Simulation summary

[r2SCAN meta-GGA] Rh6Al5Si (Immm): hyperbolic bandwidth = 0.00 eV, average imaginary part of the interband relative permittivity (800–2500 nm) = 19
[r2SCAN meta-GGA] Mn₃Al (Pmmm, no. 47): hyperbolic bandwidth = 0.00 eV, average imaginary part of the interband relative permittivity (800–2500 nm) = 38
[r2SCAN meta-GGA] Y₂PdAl (P4/mmm, no. 123): hyperbolic bandwidth = 0.00 eV, average imaginary part of the interband relative permittivity (800–2500 nm) = 35
[r2SCAN meta-GGA] La₂Ni₄AgGe₃ (P4̄m2, no. 115): hyperbolic bandwidth = 0.00 eV, average imaginary part of the interband relative permittivity (800–2500 nm) = 28
[r2SCAN meta-GGA] Sr₃Au₂Zn₃ (Cmcm, no. 63): hyperbolic bandwidth = 0.00 eV, average imaginary part of the interband relative permittivity (800–2500 nm) = 41
[r2SCAN meta-GGA] Y₃Rh₄Si₄ (Immm, no. 71): hyperbolic bandwidth = 0.00 eV, average imaginary part of the interband relative permittivity (800–2500 nm) = 45
[r2SCAN meta-GGA] BaAu₂Ge₂ (P4/nmm, no. 129): hyperbolic bandwidth = 0.00 eV, average imaginary part of the interband relative permittivity (800–2500 nm) = 28
[r2SCAN meta-GGA] LaIrGa₂Al₄ (P4/mmm, no. 123): hyperbolic bandwidth = 0.00 eV, average imaginary part of the interband relative permittivity (800–2500 nm) = 37
[r2SCAN meta-GGA] Sc₄NiPt₂ (R3̄m, no. 166): hyperbolic bandwidth = 0.00 eV, average imaginary part of the interband relative permittivity (800–2500 nm) = 32
[r2SCAN meta-GGA] Sc₃Au₂In (P4/mmm, no. 123): hyperbolic bandwidth = 0.00 eV, average imaginary part of the interband relative permittivity (800–2500 nm) = 24
[r2SCAN meta-GGA] ScHf₂Ti₃N₆ (C2/m, no. 12): hyperbolic bandwidth = 0.00 eV, average imaginary part of the interband relative permittivity (800–2500 nm) = 22
[r2SCAN meta-GGA] YMg₄Cu₂ (P4₂/mnm, no. 136): hyperbolic bandwidth = 0.00 eV, average imaginary part of the interband relative permittivity (800–2500 nm) = 44
[r2SCAN meta-GGA] Ti₄C₂BiS (P6̄m2, no. 187): hyperbolic bandwidth = 0.00 eV, average imaginary part of the interband relative permittivity (800–2500 nm) = 34
[r2SCAN meta-GGA] In₃GaSn (P2₁/m, no. 11): hyperbolic bandwidth = 0.00 eV, average imaginary part of the interband relative permittivity (800–2500 nm) = 99
[r2SCAN meta-GGA] YMgAu (P-62m): hyperbolic bandwidth = 0.00 eV, average imaginary part of the interband relative permittivity (800–2500 nm) = 36
[r2SCAN meta-GGA] ScCo2SiB (I4mm): hyperbolic bandwidth = 0.00 eV, average imaginary part of the interband relative permittivity (800–2500 nm) = 25
[r2SCAN meta-GGA] PtIn₅ (I4/mcm, no. 140): hyperbolic bandwidth = 0.00 eV, average imaginary part of the interband relative permittivity (800–2500 nm) = 61
[r2SCAN meta-GGA] YNiAl₂ (Cmmm, no. 65): hyperbolic bandwidth = 0.00 eV, average imaginary part of the interband relative permittivity (800–2500 nm) = 24
[r2SCAN meta-GGA] Ti₃AuC (Cmcm, no. 63): hyperbolic bandwidth = 0.00 eV, average imaginary part of the interband relative permittivity (800–2500 nm) = 37
[r2SCAN meta-GGA] BaCa₂Au₂ (I4/mmm, no. 139): hyperbolic bandwidth = 0.00 eV, average imaginary part of the interband relative permittivity (800–2500 nm) = 35
[r2SCAN meta-GGA] La₃Pd₂Ag₄ (C2/m, no. 12): hyperbolic bandwidth = 0.00 eV, average imaginary part of the interband relative permittivity (800–2500 nm) = 35
[r2SCAN meta-GGA] MgIrSb (Pnma): hyperbolic bandwidth = 0.00 eV, average imaginary part of the interband relative permittivity (800–2500 nm) = 31
[r2SCAN meta-GGA] Sr₂ZnAl (Amm2, no. 38): hyperbolic bandwidth = 0.33 eV, average imaginary part of the interband relative permittivity (800–2500 nm) = 19
[r2SCAN meta-GGA] Ba3In4Sn4 (Immm): hyperbolic bandwidth = 0.00 eV, average imaginary part of the interband relative permittivity (800–2500 nm) = 34
[r2SCAN meta-GGA] ZrTaMo₂ (Imm2, no. 44): hyperbolic bandwidth = 0.00 eV, average imaginary part of the interband relative permittivity (800–2500 nm) = 44
[r2SCAN meta-GGA] AgGa₈Al₂ (P4/mmm, no. 123): hyperbolic bandwidth = 0.00 eV, average imaginary part of the interband relative permittivity (800–2500 nm) = 95
[r2SCAN meta-GGA] Sc₂Cu₄Be₃ (Fmmm, no. 69): hyperbolic bandwidth = 0.00 eV, average imaginary part of the interband relative permittivity (800–2500 nm) = 32
[r2SCAN meta-GGA] CaMg₄Ag₅ (P4/mmm, no. 123): hyperbolic bandwidth = 0.00 eV, average imaginary part of the interband relative permittivity (800–2500 nm) = 28
[r2SCAN meta-GGA] BaPd₆In₆ (Immm, no. 71): hyperbolic bandwidth = 0.00 eV, average imaginary part of the interband relative permittivity (800–2500 nm) = 42
[r2SCAN meta-GGA] CaIrPtGe₂ (P4/nmm, no. 129): hyperbolic bandwidth = 0.00 eV, average imaginary part of the interband relative permittivity (800–2500 nm) = 32
[r2SCAN meta-GGA] CaLa₂Ni₂ (P4/mbm, no. 127): hyperbolic bandwidth = 0.00 eV, average imaginary part of the interband relative permittivity (800–2500 nm) = 39
[r2SCAN meta-GGA] Y₂Zn₇Al (P4̄m2, no. 115): hyperbolic bandwidth = 0.00 eV, average imaginary part of the interband relative permittivity (800–2500 nm) = 30